First-principles data

compound  space group  case  theory  result
Ba2MgUO6  Fm-3m  element: O, face: (1 0 0)  r2SCAN meta-GGA  energy to create one oxygen vacancy on a crystal facet 4.21 eV
Sc4NiRh3  P4/mmm  -  r2SCAN meta-GGA  theoretical density 6.96 g cm⁻³; ΔE vs. competing phases 7 meV per atom; atomization energy per atom 5.55 eV atom⁻¹; N(E_F) 0.48 per eV per atom
HAsO2 (metaarsenous acid)  Pna21  -  HSE06 hybrid DFT  computed band-gap energy 5.4 eV
Ti2CN  R-3m  -  r2SCAN meta-GGA  E_surf for the lowest-energy termination of the most easily formed face in the N-rich limit 1.57 J m-2; work function of the most stable termination of the lowest-energy surface in the N-rich limit 3.41 eV
AgBiS  Pnma  -  HSE06 hybrid DFT  computed smallest valence-to-conduction band separation at the same k-point 0.61 eV; computed electronic band gap E_g with SOC included 0.00 eV
CeCu4Al8  I4/mmm  -  r2SCAN+rVV10  theoretical density 5.14 g cm⁻³; ΔE vs. competing phases -10 meV per atom; atomization energy per atom 4.24 eV atom⁻¹; N(E_F) 0.30 per eV per atom
Hf2ZrSnN(0 1 0) surface  Cmcm  slab: large  r2SCAN meta-GGA  meta-GGA (r2SCAN) adsorption energy for *H -1.254 eV
AgAl2(3 2 1) surface  I4/mcm  -  r2SCAN meta-GGA  work function φ 4.2 eV